compound & system & functional & remark & result \\
\hline
Si(100)-(2×1) with one OH and one H coadsorbed on each dimer in a non-alternating arrangement along the row & surface Si atom (bonded to H and 2 Si, and to C of the adsorbate; 1.4 Å below the adsorbate-free surface's top heavy atom) beside reacted 3-hexyne (inserted into a surface Si-Si bond), coverage 0.85 × 10¹⁴ cm⁻² & r2SCAN on r2SCAN+rVV10 geometries & other products may be lower & Bader charge of Si (ground state) 1.32 e; Bader charge of Si (with the core hole, counting its charge) 0.02 e \\
melt-quenched amorphous InGaZnO4 (quench rate 3 K/ps) & O atom (bonded to 1 In and 2 Zn; 1.68 Å from the defect) at interstitial H (charge +1; as a hydroxyl; nearest metals Zn at 2.4 Å, Zn at 2.4 Å, In at 2.6 Å, Zn at 2.7 Å and In at 2.9 Å) & LAK on r2SCAN geometries & such values missed their lab check; a learned potential made the glass & quadrupole coupling C_Q of ¹⁷O -3.33 MHz \\
wurtzite AlN with Mg on 4.17% of the cation sites and O on 4.17% of the anion sites & stress-free, one quasi-random Al46Mg2N46O2 cell & r2SCAN+rVV10 & - & mean Bader charge of Al 2.50 e; mean Bader charge of Mg 1.70 e; mean Bader charge of N -2.50 e; mean Bader charge of O -1.79 e \\
gas-phase reaction MoOCl4 + HOSiH2OSiH2OH → Mo(OSiH2OSiH2OH)(OH)Cl4 & second reactant: a molecular model of a pair of neighbouring silanols; surface modeled: silica & ωB97X-D3(BJ) & - & Mo-O distance (new bond in the product) 1.82 Å; Mo-O Mayer bond order (new bond in the product) 1.06; H-O distance (shorter new bond in the product) 0.98 Å; H-O Mayer bond order (shorter new bond in the product) 0.89; H-O distance (longer new bond in the product) 1.02 Å; H-O Mayer bond order (longer new bond in the product) 0.82 \\